[r2SCAN+rVV10] a free-standing (010) film of 6 cation layers cut from non-polar orthorhombic (Pbcn) ZrO2, indexed on a 5.0 × 5.6 × 5.2 Å cell, with 1 H2O taken up on each face per 26 Å² cell (remark: not checked against measurements; the Pbcn crystal isn't quite a minimum; it may have no barrier to the lower form; only metastable): distance between cation planes 1 and 2, counting inward from the surface (average of top and bottom faces) = 2.842 angstrom, distance between cation planes 2 and 3, counting inward from the surface (average of top and bottom faces) = 2.843 angstrom, distance between cation planes 3 and 4, counting inward from the surface (average of top and bottom faces) = 2.838 angstrom
[r2SCAN+rVV10] free-standing rs-AlN(100) (bulk space group Fm-3m, thickness of 8 cation layers), 2 adsorbed HF per face in a 2×2 cell (32 Å²) (remark: not checked against measurements; it may have no barrier to the lower form; only metastable): distance between cation planes 1 and 2, counting inward from the surface (average of top and bottom faces) = 2.074 angstrom, distance between cation planes 2 and 3, counting inward from the surface (average of top and bottom faces) = 2.013 angstrom, distance between cation planes 3 and 4, counting inward from the surface (average of top and bottom faces) = 2.017 angstrom, distance between cation planes 4 and 5, counting inward from the surface (average of top and bottom faces) = 2.017 angstrom